According to optB86b-vdW, ordered Ta1.5Nb2.5Au (Amm2, No. 38) (at 8 GPa) has a DOS within ~0.2 eV of EF of 0.882 states/eV per atom.
At the PBEsol+SOC level, Mo2N (R-3m, No. 166) (at 8 GPa) shows a DOS within ~0.2 eV of EF of 0.558 states/eV per atom and a mean magnitude of the group velocity on the Fermi surface of 4.130 10⁵ m/s.
At the HISS level, MnNi2Al (Fm-3m, No. 225) shows a DOS within ~0.2 eV of EF of 0.103 states/eV per atom, a spin polarization P close to the Fermi level of 94.25 % and a maximum spin magnetic moment on a single atom of 4.219 μB.
According to BEEF-vdW, MgNb2B6 (P6/mmm) has a DOS within ~0.2 eV of EF of 0.166 states/eV per atom.
At the HSE06 level, VNb3 (Fm-3m) (on the lattice of TiNb3) shows a DOS within ~0.2 eV of EF of 1.302 states/eV per atom and a mean magnitude of the group velocity on the Fermi surface of 5.288 10⁵ m/s.
According to PBEsol, AgPt7Ge2 (Cm) (remark: doubtful) has a DOS within ~0.2 eV of EF of 0.496 states/eV per atom.
According to r2SCAN+rVV10, NbMo2Se2Te4 (P3m1, No. 156) (at 1.5 GPa) has a DOS within ~0.2 eV of EF of 0.460 states/eV per atom.
According to SCAN+rVV10, CoPdNi4 (P3m1, No. 156) has a DOS within ~0.2 eV of EF of 0.879 states/eV per atom, a spin polarization P close to the Fermi level of -64.78 % and a maximum spin magnetic moment on a single atom of 1.985 μB.
At the HSE06 level, BePbGe2P4 (I-4, No. 82) (at the lattice parameters of BeCdGe2P4) shows a DOS within ~0.2 eV of EF of 0.401 states/eV per atom.
At the TASK level, ZrMoS4 (Pm) shows a DOS within ~0.2 eV of EF of 0.494 states/eV per atom.
According to HSE06, CdHfZn (I4mm) has a DOS within ~0.2 eV of EF of 0.467 states/eV per atom, a mean magnitude of the group velocity on the Fermi surface of 5.826 10⁵ m/s, a G_VRH of 45.39 GPa, an E_Hill of 116.1 GPa, an elastic stiffness coefficient c11 of 131.9 GPa and an elastic stiffness coefficient c12 of 72.51 GPa.
According to r²SCAN, AgCu2AsTe4 (I-42m, No. 121) (biaxially strained by +1.6% in the (001) plane) has a DOS within ~0.2 eV of EF of 0.198 states/eV per atom, a strain energy of 2.305 meV/atom and a ⟨σ∥⟩ (tension positive) of 0.840 GPa.
According to vdW-DF-cx, TiRu2Al3 (P4/mmm, No. 123) (at the lattice parameters of TiCo2Al3) has a DOS within ~0.2 eV of EF of 0.785 states/eV per atom.
At the r²SCAN level, CaNiRuSi2 (I-4m2, No. 119) (at the lattice parameters of CaPdRuSi2) shows a DOS within ~0.2 eV of EF of 0.441 states/eV per atom.
At the r2SCAN+D3(BJ) level, Al5Ge (Cmmm, No. 65) shows a DOS within ~0.2 eV of EF of 0.377 states/eV per atom.
According to HISS, In4PN2Sb (Pm, No. 6) has a DOS within ~0.2 eV of EF of 0.045 states/eV per atom.
At the HSE06 level, Sb3Se2 (R-3m, No. 166) (biaxially strained by -1.2% in the (0001) plane) shows a DOS within ~0.2 eV of EF of 0.541 states/eV per atom, a strain energy of 1.425 meV/atom and a ⟨σ∥⟩ (tension positive) of -0.840 GPa.
According to r²SCAN, RhCd (P2_13, No. 198) has a DOS within ~0.2 eV of EF of 0.900 states/eV per atom.
According to PBEsol, RhPt (I4_1/amd, No. 141) has a DOS within ~0.2 eV of EF of 1.700 states/eV per atom and a mean magnitude of the group velocity on the Fermi surface of 3.775 10⁵ m/s.
At the optB88-vdW level, HgGaSSe (R3m, No. 160) shows a DOS within ~0.2 eV of EF of 0.571 states/eV per atom.
At the PBEsol level, TaW2 (Cmme, No. 67) shows a DOS within ~0.2 eV of EF of 0.502 states/eV per atom, an isotropically averaged Drude plasma energy of 6.417 eV and an orientationally averaged ρλ figure of merit of 9.798 10⁻¹⁶ Ω m².
At the LDA level, Ba2Sc2P2C (I4/mmm, No. 139) (at the lattice parameters of Ba2Sc2P2O) shows a DOS within ~0.2 eV of EF of 0.287 states/eV per atom.
According to HSE06, CrCuTe4 (P2/m, No. 10) (biaxially strained by +3% in the (100) plane) has a DOS within ~0.2 eV of EF of 0.171 states/eV per atom, a spin polarization P close to the Fermi level of 47.68 %, a maximum spin magnetic moment on a single atom of 3.481 μB, a strain energy of 11.62 meV/atom and a ⟨σ∥⟩ (tension positive) of 2.193 GPa.
According to PBEsol, ZnVF6 (R-3m, No. 166) has a DOS within ~0.2 eV of EF of 0.600 states/eV per atom, a spin polarization P close to the Fermi level of 98.01 % and a maximum spin magnetic moment on a single atom of 0.750 μB.